electron-impact ion-pair formation from gas-phase V(OH)₃ yielding V(OH)₂⁺ and OH⁻; ωB97M-V//ωB97X-D3(BJ) (remark: not checked against measurements); thermochemical threshold energy at 0 K: 9.78 eV